First-principles data

[r2SCAN meta-GGA] zinc beryllium sulfide (ZnBeS2) [P-4m2]: static dielectric constant ε_0 = 8.0
[r2SCAN meta-GGA] SrZrTeO6 [P-31c]: static dielectric constant ε_0 = 11.2
[r2SCAN and r2SCAN+rVV10] trigonal hafnium molybdate [P-31c] (remark: has imaginary modes): static dielectric constant ε_0 = 11.3
[r2SCAN meta-GGA] Ba2(BO3)Br [P-3m1]: static dielectric constant ε_0 = 8.8
[r2SCAN meta-GGA] copper(I) tetracyanoborate [P-43m]: static dielectric constant ε_0 = 3.3
[r2SCAN meta-GGA] yttrium scandium nitride (YSc2N3) [P-3m1]: static dielectric constant ε_0 = 59.2
[r2SCAN and r2SCAN+rVV10] barium zirconium selenide (Ba4ZrSe6) [R-3c]: static dielectric constant ε_0 = 17.0
[r2SCAN and HSE06] barium copper fluoride (BaCu2F6) [P2_1/m]: static dielectric constant ε_0 = 7.3
[r2SCAN meta-GGA] delafossite CuInO2 [R-3m]: static dielectric constant ε_0 = 8.2
[r2SCAN meta-GGA] SrGa2O4 [P21/c]: static dielectric constant ε_0 = 9.9 [experimental value: static permittivity = 9.2 (ceramic, microwave frequency, sintered at 1275 C)]
[r2SCAN meta-GGA] indium orthoniobate [Pnc2]: static dielectric constant ε_0 = 19.2
[r2SCAN+U+rVV10 and HSE06] ZnMn3O7·3H2O [R-3]: static dielectric constant ε_0 = 11.7